Computed values

With r2SCAN with semicore states, we obtain for an In atom (bonded to 6 O at 2.10 to 2.27 Å) in amorphous In-Ga mixed oxide with a molar In-to-Ga ratio of 2:1 (non-defective cell, melt-quench realization 5) (remark: such values missed their lab check, which had only other elements; a learned potential made the glass) a quadrupole coupling C_Q of ¹¹⁵In of 252 MHz.
With DD-r2SCAN, we obtain for sulfur on the oxygen site adjacent to strontium on the hafnium site (SO–SrHf) in monoclinic hafnium oxide (P2<sub>1</sub>/c, #14) (global-minimum configuration found for each charge state) (remark: its two charges lie on unlike sites or axes; not checked against measurements) a transition level above valence band (0/-2) of 3.03 eV, a pressure coefficient of the transition level's height above the valence band (0/-2) of 8 meV/GPa and a pressure coefficient of the transition level's depth below the conduction band (0/-2) of 0 meV/GPa.
Calculations on missing O atom with S added, near the boundary of amorphous SiO<sub>2</sub> on amorphous InGaZnO<sub>4</sub> (in the amorphous SiO<sub>2</sub>, 5.6 Å away from interface 1) with HSE06 hybrid DFT (remark: one site in one model; a lower state of another sort isn't counted; not checked against measurements) yield a binding energy (positive if bound) relative to a free S atom (Fermi level at mid-gap of amorphous InGaZnO4) of 1.37 eV and a binding energy (positive if bound) relative to a free S atom (Fermi level at the CBM of amorphous InGaZnO4) of 2.78 eV.
Calculations on an O atom (neighbours Ga at 1.98 Å (which has 4 O), Zn at 2.03 Å (4 O), Zn at 2.09 Å (4 O), Zn at 2.09 Å (4 O); 2.44 Å from the defect) at an O vacancy holding two H (charge +1; as H2; the missing O was bonded to 2 Ga and 2 Zn; nearest metals Ga at 2.2 Å, Ga at 2.3 Å, Zn at 2.3 Å, Zn at 2.4 Å and Zn at 3.4 Å) in amorphous Ga-Zn oxide (Ga:Zn = 2:1) with r2SCAN meta-GGA (remark: a learned potential made the glass; this form is never the stable one in HSE06) yield a net s spin on the atom (in its PAW sphere) of 0.006 electrons and a net p spin on the atom (in its PAW sphere) of 0.044 electrons.
With binary-encounter-Bethe (BEB) theory on G0W0 levels//ωB97X-D3(BJ), we obtain for gaseous SbMe2(NEtMe) (name: (ethylmethylamido)dimethylantimony) (remark: not checked against measurements) a total electron-impact ionization cross section at 70 eV of 23.2 Å², a total electron-impact ionization cross section at 100 eV of 22.2 Å², a total electron-impact ionization cross section at 200 eV of 17.1 Å², a total electron-impact ionization cross section at 500 eV of 9.81 Å² and a total electron-impact ionization cross section at 1000 eV of 5.89 Å².
Calculations on copper substituting for gallium near the interface of amorphous Al<sub>2</sub>O<sub>3</sub> on amorphous InGaZnO<sub>4</sub> (0.5 Å from interface 2 in a-InGaZnO<sub>4</sub>, coordinated by 5 O) with HSE06 hybrid DFT (remark: one site in one model) yield a net spin moment (charge state -2) of 0.00 μB, a length of the Cu atom's shortest bond, to O (charge state -2) of 1.839 Å and an intrinsic atomic orbital (IAO) charge of the Cu atom (charge state -2) of 0.78 e.
Calculations on platinum on the boron site (PtB) in c-boron nitride with r2SCAN with HSE06 band edges (remark: spin-orbit coupling matters here, and is left out; less sure for a partly filled d or f shell; a charge may not be stable; an unsure finite-size correction; the host's gap may be too narrow) yield a transition level above valence band (+3/+2) of 0.04 eV and a transition level below conduction band (+3/+2) of 5.75 eV.
Calculations on silicon on the arsenic site adjacent to tin on the gallium site (SiAs–SnGa) in zinc-blende gallium arsenide (F-43m, #216) (charge 0, atom: Si with 3 Ga at 2.38 Å and 1 Sn at 2.53 Å, part of the defect) with r2SCAN meta-GGA yield a Bader charge of Si (ground state) of -0.12 e.
With RPBE//r2SCAN+rVV10, we obtain for the etch step *Ta + *OH + HBr(g) → *Ta-Br + H2O(g) (HBr turning OH into H2O) on amorphous Ta<sub>2</sub>O<sub>5</sub> with a surface OH concentration of 4.7 × 10¹⁴ cm⁻² (r(Ta–O) 1.86, 1.90, 1.93, 1.97, 2.16 and 2.17 Å in the initial state, 1.27 nm² cell) (remark: not checked against measurements; one patch of a glass that a learned potential made; the surface is metastable, as it has a lower form) an adsorption energy before reaction (negative if bound) of 0.07 eV, a reaction energy (from the separated reactants to the separated products) of -0.31 eV, a reaction energy (from the separated reactants to the separated products, at the best site found) of -0.42 eV and a reaction energy (from the separated reactants to the adsorbed products, before desorption) of -0.14 eV.
Calculations on Si on Hf's site next to Si on Hf's site in HfSiO4 (I41/amd) (charge +3, spin 3/2, about C1 symmetry, nucleus: Si with 4 O at 1.60 to 1.70 Å, 1.7 Å from the atom with the most spin) with r2SCAN on HSE06 geometries yield a net spin on the atom (in its Voronoi cell) of -0.010 electrons.
With r2SCAN meta-GGA, we obtain for platinum dialuminide (Fm-3m, #225) (fluorite phase, (001)[100] shear deformation with the remaining strain components free to relax) (remark: past the first instability in r2SCAN) a lowest phonon frequency (over a small supercell's wavevectors without the translations, negative if imaginary, at 8.8% shear strain) of -0.53 THz.
Calculations on the gas-phase dissociation SnMe2(CF3) → SnMe2 + CF3 with CCSD(T)//ωB97X-D3(BJ) (remark: not checked against measurements) yield a bond dissociation energy at 0 K of 1.71 eV.